We ran LAK on r2SCAN geometries on an In atom (bonded to 5 O at 2.08 to 2.23 Å) (the higher in coupling of 2 such) in amorphous In-Ga-Zn oxide (In:Ga:Zn = 10:1:1) (defect-free, quenched sample 4) (remark: such values missed their lab check, which had only other elements; a learned potential made the glass) and found that its ¹¹⁵In quadrupole coupling C_Q (eQV_zz/h) is 268 MHz.